DFT results

According to DFT (r2SCAN), a neutral C interstitial defect (C(i)) in lanthanum zirconium nitride (LaZrN2) [R-3m, No. 166] (28-atom supercell) has a density of states within about 0.4 eV of the Fermi level of 0.241 states/eV per atom.
At the r2SCAN+rVV10 level, intermetallic Sc18Ni6PtAu11 [P31m, No. 157] shows a density of states within about 0.4 eV of the Fermi level of 0.668 states/eV per atom.
According to rev-vdW-DF2, Ta2Se3Te [P-6m2, No. 187] has a density of states within about 0.4 eV of the Fermi level of 0.757 states/eV per atom.
At the HSEsol level, neutral antisite Ca on the La sublattice (Ca(La)) in calcium lanthanum selenide (CaLaSe2) [P4/mmm, No. 123] (32-atom supercell) shows a density of states within about 0.4 eV of the Fermi level of 0.258 states/eV per atom.